## unsupported 6-cation-layer (001) slab cleaved from ferroelectric o-HfO$_2$ (Pca21), bulk polarization along c, 1×2 supercell (52 Å²) containing 2 Sm in place of Hf in the central layers and 1 O vacancy, with 2 OH⁻ bound to the positive termination and as many H⁺ to the negative
PBEsol on r2SCAN+rVV10 geometries results
remark: not checked against measurements; the doped film is only metastable
solution energy (taking up bixbyite Sm2O3 and giving off monoclinic HfO2): -0.123 eV per Sm